Computed values

| formula | space group | system | theory | remark | result |
|---|---|---|---|---|---|
| MgSe2Zn | Pmc2_1 | Cl_{Se} (site 2 of 2), 1 of 16 replaced | DFT (r2SCAN) | - | substitution energy 1.31 eV |
| Co2MnSe6 | C2/m | two-dimensional (2D) nanosheet, layer count 2 | r²SCAN+rVV10 | - | cleaving energy 0.50 J m-2 |
| Cu2Al3 | P-3m1 | Sc substituting for Cu, 1 in 18 | DFT (r2SCAN) | - | length of lattice vector a 4.141 Å; c-axis length 5.059 Å; average distance from the dopant site to its 11 nearest neighbors 2.738 Å; relative change in mean atomic volume 3.307 % |
| La4O12Ti3 | R-3 | Ta_{Ti} (site 2 of 2), 1 of 6 replaced | rMS-RPBEl | - | total spin moment per cell 1 μ_B; maximum local spin moment 0.396 μ_B |
| C2N2NbZr3 | R-3m | Mo_{Nb}, 1 of 4 replaced | HISS | - | DOS near EF (about ±0.4 eV) 0.251 states/eV per atom |
| N3Y2Zr | P-3m1 | (10-10) slab, 5.8 Å thick layer | r²SCAN+SOC | - | DOS near EF (about ±0.2 eV) 0.319 states/eV per atom |
| Cl6Mn2Pb | P-31m | - | SOGGA | - | maximum local spin moment 4.436 μ_B |
| BaCaHf2O6 | Imm2 | Cl_{O} (site 2 of 3), 1 of 18 replaced | DFT-PBEsol | - | calculated largest Eg near the Fermi energy 3.932 eV; calculated HOMO-LUMO gap 0.000 eV |
| InPd2Sr | R-3m | - | DFT (r2SCAN) | - | length of lattice vector a 4.627 Å; c-axis length 15.48 Å; density ρ 7.208 g cm⁻³; average distance from each atom to its closest neighbor 2.807 Å; minimum interatomic distance 2.718 Å |
| 1T-PdTe2 | - | Co_{Pd}, 1 of 9 replaced | PET-OMat-S (machine-learned potential) | - | substitution energy 0.45 eV |
| NpTe | Fm-3m | (110) surface, 10.8 Å film | DFT (LDA) | doubtful | DOS near EF (about ±0.2 eV) 4.883 states/eV per atom |
| As3GaIn2 | Pm | - | DFT (r2SCAN) | - | calculated HOMO-LUMO gap 0.187 eV |